Formula  Space group  System  Theory  Remark  Result  measured
LaTi6O12  #12  -  r²SCAN  -  mean atomic volume 11.5 Å³/atom  -
corundum-type V2O3  #167  -  r²SCAN  -  G 91 GPa; E 237 GPa  shear modulus = 80.18 GPa (α-Al2O3 type (trigonal), single crystal, 273 K, Hill average, ultrasonic pulse)
rock-salt MnO  -  -  the RPA on the spins' coupling (on r2SCAN+U's orbitals)  -  E_AFM − E_FM (RPA) -69 meV per magnetic atom  -
Co2Sn(021) surface  #63  -  r²SCAN  perhaps lowered by a distortion  surface energy γ 0.62 J/m^2  -
Mg3ZrCu8  P3m1  -  r²SCAN  -  crystal density 6.58 g/cm^3; E_hull (compound itself excluded from the hull) 4 meV atom⁻¹; cohesive energy of the solid 3.64 eV atom⁻¹; N(E_F) 0.56 per eV per atom  -
LaTi2Rh2(105) surface  #139  -  r²SCAN  -  surface energy γ 1.57 J/m^2  -
Ti4O5  #87  -  spin-polarised G0W0 from HSE06  -  energy of the lowest unoccupied d state relative to the CBM (G0W0 on HSE06) 0.00 eV  -
β-As2Te3  -  -  r2SCAN+rVV10  -  crystal density 6.22 g/cm^3; E_hull (compound itself excluded from the hull) 15 meV atom⁻¹; cohesive energy of the solid 2.70 eV atom⁻¹  As2Te3 (C2/m): cohesive energy = 2.64 eV per atom (heats of formation); As2Te3 (monoclinic, C2/m): density = 6 g/cm³ (single crystal, 293 K)
Mn5V4O12  #15  -  r2SCAN+U  -  net magnetization 0.14 μB per atom  -
KLiTiF6  #62  -  r²SCAN  -  crystal density 2.79 g/cm^3; E_hull (compound itself excluded from the hull) 2 meV atom⁻¹; cohesive energy of the solid 4.89 eV atom⁻¹  -
cubic perovskite SrNbO3  Pm-3m  (110) surface  r²SCAN  -  work function 2.86 eV  -
Bi14O16(SO2)(SO4)4  #5  -  r2SCAN+rVV10  -  crystal density 7.67 g/cm^3; E_hull (compound itself excluded from the hull) 41 meV atom⁻¹; cohesive energy of the solid 4.24 eV atom⁻¹  -
fluorite-type RaF2  -  -  HSE  -  theoretical electronic band gap 7.96 eV  -
GeIrO4  #65  -  r²SCAN  -  crystal density 9.02 g/cm^3; E_hull (compound itself excluded from the hull) 99 meV atom⁻¹; cohesive energy of the solid 5.01 eV atom⁻¹; N(E_F) 0.24 per eV per atom  -
CsBO2  #167  -  r²SCAN  -  G 8 GPa; E 22 GPa  -
ZnFeO(PO4)  #9  -  r2SCAN+U  -  crystal density 4.17 g/cm^3; E_hull (compound itself excluded from the hull) 38 meV atom⁻¹  -